DFT results

We ran ωB97X-D3(BJ) on gaseous Mn(NH2)(CO)3 (name: amidotricarbonylmanganese) and found that its ZPVE is 1.401 eV.